Simulation summary

Fe1 Pd1 Pt2 (space group Imm2) by SevenNet-0 (machine-learned potential) -> V/N 14 Å³/atom
F2 H4 K3 Rb3 (space group C2) by PBEsol -> V/N 23 Å³/atom
Al1 Cl6 In1 (space group C2), under uniaxial strain of +1% in the [100] direction by rev-vdW-DF2 -> V/N 24 Å³/atom
α-O, under uniaxial strain of -1% in the [010] direction by r2SCAN+D3(BJ) (remark: doubtful: two programs disagree under rVV10) -> V/N 18 Å³/atom
LuAlC (space group Cmcm) by r2SCAN -> V/N 15 Å³/atom
Au1 Ca1 Ga6 (space group P4/mmm), P = 20 GPa by rVV10 -> V/N 17 Å³/atom
Ga4 In1 P3 Sb2 (space group Imm2), under uniaxial strain of +1.6% in the [001] direction by SevenNet-0 (machine-learned potential) -> V/N 25 Å³/atom
scheelite-type BaWO4 (space group I41/a), -3.6% uniaxial strain along [001] by r2SCAN -> V/N 17 Å³/atom